Calculated properties

At the DFT-r2SCAN level, Mg6AgGa5 (Cmmm) shows an interband ε2 (3 eV) of 10 and an interband ε2 (5 eV) of 2.3.

According to DFT-r2SCAN, Mo$_{2}$Zn$_{9}$Ga$_{3}$ (P$\bar{3}$m1, No. 164) has a nearest neighbours (Mo–Ga) of 2.60 Å and a nearest neighbours (Zn–Zn) of 2.60 Å.

According to r²SCAN+rVV10, Ba2AuSb (Fm-3m) has an electron density of states mass of 0.96 m_e, an effective density of conduction states at 300 K of 2.4e+19 per cm³, a distance to the next conduction band of 0.60 eV, a hole mass of 0.28 m_e, a hole density of states mass of 1.6 m_e and an effective density of valence states at 300 K of 5e+19 per cm³.

At the r²SCAN+rVV10 shifted to the HSE06 gap level, TlUTe2Br (P21/m) shows a refractive index at long wavelengths of 2.69, an electronic permittivity of 7.26, a refractive index at 589 nm of 3.04, a birefringence at long wavelengths of 0.357, a birefringence at 589 nm of 0.705 and an onset of direct absorption at 1 per μm of 1.77 eV.